{"compound": "OSn", "system": "sheet, -1.5% uniaxial strain along the shortest lattice vector", "method": "MS2", "theoretical lowest direct band-gap energy E_dir [eV]": 3.412}